First-principles data

1. 1L-MoS2 after S → O exchange of 2.9 S per nm², 1.40 nm² cell: r2SCAN+rVV10 (remark: from a provisional projection) average ICOHP of the O-Mo bonds for added O coordinated to 3 Mo -3.70 eV, ICOBI-derived mean bond order of O–Mo bonds formed by added O having 3 Mo in the first coordination shell 0.56